Computed values

ordered W$_{0.5}$Mo$_{0.5}$N [P3m1], Ta at the Mo position (site 1 of 2), dopant: Ta, 25%
functional: DFT (LDA)
mean density of states in a window of roughly ±0.4 eV centred on E$_{F}$: 0.341 states/eV per atom

HfSTe [P3m1], neutral S on the Te site, 27-atom supercell
functional: PBE+D3(BJ)
mean density of states in a window of roughly ±0.4 eV centred on E$_{F}$: 0.187 states/eV per atom

TiCu$_{6}$Al [Pmm2]
functional: DFT (LDA)
mean density of states in a window of roughly ±0.4 eV centred on E$_{F}$: 0.470 states/eV per atom

RuBr$_{3}$ [P6$_{3}$/mcm], S at the Br position, 1/18 substitution
functional: optB88-vdW
mean density of states in a window of roughly ±0.4 eV centred on E$_{F}$: 0.664 states/eV per atom